First-principles data

Formula & Space group & System & Functional & Remark & Result \\
\hline
Mg4YAg & Pmma & - & PET-MAD-S 1.6 (machine-learned potential) & - & VRH shear modulus G 17.00 GPa; isotropic Young's modulus in the Voigt–Reuss–Hill (VRH) scheme 45.54 GPa; Poisson's ratio from the Hill-averaged bulk and shear moduli 0.340; speed of sound (longitudinal, polycrystalline) 4.471 km/s; S-wave velocity of the polycrystalline material 2.204 km/s; Debye temperature (elastic) 258.1 K \\
Co2Ni3Pd3 & P2/m & - & GGA-PBEsol & - & computed bandgap energy 0.0 eV \\
monoclinic ordered Mg0.25Zn0.75S & Cm & - & r2SCAN meta-GGA & - & V/N 20 Å3/atom \\
(010) orthorhombic Al1 As3 In2 surface & Imm2 & 12.6 Å film & PET-OMat-S (machine-learned potential) & - & specific surface energy 0.5 J/m2 \\
Ge2 Ir1 La1 & - & (001)-oriented film, about 9 Å thick, with Cu for the outermost Ir & BEEF-vdW & - & DOS near E_F (about ±0.2 eV) 0.547 states/eV per atom \\
MgSn2 & R32 & neutral Sn-on-Mg antisite, 24-atom cell, Sn-rich & r2SCAN meta-GGA & doubtful: it includes the strain energy of another functional's geometry & formation energy 0.6 eV \\
tetragonal Rh1 Ru3 Y4 & P4/mmm & - & rev-vdW-DF2 & - & DOS near E_F (about ±0.4 eV) 0.730 states/eV per atom \\
monoclinic Bi2 Ge1 Te1 Y4 & P2/m & As atom occupying a Te lattice site, 1 in 4 & PET-MAD-S 1.6 (machine-learned potential) & - & substitution energy E_sub 0.0 eV \\
tetragonal Li1 Zr3 & I4/mmm & - & GGA-PBEsol & - & DOS near E_F (about ±0.4 eV) 1.020 states/eV per atom \\
(101) tetragonal Ag1 Au4 Ni1 surface & P4/mmm & 11.1 Å film & GGA-PBEsol & - & specific surface energy 1.4 J/m2 \\
SiGe3S4Se4 & P1 & - & r²SCAN+D3(BJ) & doubtful & m_h* (harmonic average over directions) 1.327 mₑ \\
(11-20) rhombohedral Hf3 N4 Nb1 surface & R-3m & 7.9 Å film & optPBE-vdW & doubtful: it includes the strain energy of another functional's geometry & specific surface energy 2.8 J/m2 \\
CaLaCo4Ge4 & P4/mmm & (101) surface, 14.8 Å film & HSE06 hybrid DFT & doubtful: it includes the strain energy of another functional's geometry & specific surface energy 1.6 J/m2 \\
(110) monoclinic Al2 La2 Pd1 surface & C2/m & 8.4 Å film & r²SCAN+SOC & - & DOS near E_F (about ±0.2 eV) 0.749 states/eV per atom \\
PdAuBi6 & R-3 & (11-20) surface, 10.5 Å film & r²SCAN+SOC & - & specific surface energy 0.4 J/m2 \\
monoclinic Ni7 Sn8 & P2/m & neutral vacant Sn site (next to 5 Ni and 1 Sn), 30-atom cell & GGA-PBEsol & - & DOS near E_F (about ±0.4 eV) 0.496 states/eV per atom \\